Computed values

- InSc2CsSe4 [R-3m]: HSE calculated electronic band gap 1.21 eV
- silver tantalate [Im-3]: r²SCAN ρ 9.22 g/cc, formation energy with respect to competing phases 0 meV/atom, cohesive energy of the solid 6.10 eV atom⁻¹; vs measured: AgTaO3 (perovskite type): density = 9.244 g/cm³ (X-ray cell volume)
- Mn3K2F6 [C2/m]: r2SCAN+U ρ 2.50 g/cc, formation energy with respect to competing phases 393 meV/atom
- VIOF6 [P-1]: HSE calculated smallest valence-to-conduction band separation at the same k-point 3.30 eV
- Co3LiO4 [P-3m1]: r2SCAN+U atomic volume 9.7 Å³/atom
- LaCdAlO4 [I4mm]: r²SCAN ΔH_f -2.83 eV atom⁻¹
- KCo2Sb2 [I4/mmm]: GGA-PBEsol atomic volume 22.4 Å³/atom
- PdMgGd [P-62m]: r²SCAN ΔH_f -0.65 eV atom⁻¹
- Zn2Au2AgK [Cmmm]: r²SCAN atomic volume 20.6 Å³/atom
- BiPaSb [P4/nmm]: r2SCAN+rVV10 atomic volume 28.1 Å³/atom
- monoclinic sodium hexachlorozirconate: diffusion Monte Carlo on cohesion (with LDA's fixed nodes, against r2SCAN) ΔE_coh (DMC − DFT) 0.07 eV atom⁻¹
- yttrium calcium oxyborate [Cm]: TASK calculated difference between the minimum direct gap and the fundamental gap with the TASK functional 0.05 eV
- GaCd3Au3 [R-3c], nonmagnetic calculation: r²SCAN calculated electronic band gap 0.00 eV
- LaGdFeSi2 [C2/m]: GGA-PBE ΔH_f -0.61 eV atom⁻¹
- MnHg2Cs3Cl9 [R-3m]: r2SCAN+U+rVV10 (remark: the magnetic order is undecided) maximum local moment m_max 4.50 μB, saturation magnetization 0.00 T, ferromagnetic stabilization energy relative to the lowest competing magnetic order 0.0 meV per magnetic atom
- SrKAs [P-62m]: r²SCAN ΔH_f -0.84 eV atom⁻¹